DFT results

Formula & Space group & Functional & R(450 nm) [%] & R(550 nm) [%] & R(633 nm) [%] & R(650 nm) [%] \\
\hline
SnAsSe3 & P63mc & r²SCAN+rVV10 & 50 & 52 & 54 & 55 \\
MgNiPtSc & No. 216 & r2SCAN & 37 & 49 & 58 & 60 \\